Within transition-state theory on optB88-vdW//r2SCAN+rVV10 (no better than guessing on published processes), the initial uptake of MoOCl4 after the inhibitor butanal (100 Pa; a layer with a one-molecule gap in each cell wherever it stays) on bare TiN(100) against amorphous Al2O3 terminated by 7.2 OH per nm² (precursor gas at 10 Pa) (remark: r2SCAN+rVV10 missed its lab check on sticking probabilities; first steps on ideal surfaces, not a film's selectivity; one patch of a glass that a learned potential made; the slab has a lower form; this approach missed its lab check on selectivity; uptake on Al2O3 is rough; uptake on TiN(100) is rough) is found to have an orders of magnitude in uptake-rate ratio, TiN(100) over Al2O3, at 250 °C of 0.0 and an orders of magnitude in uptake-rate ratio, TiN(100) over Al2O3, at 400 °C of 0.0.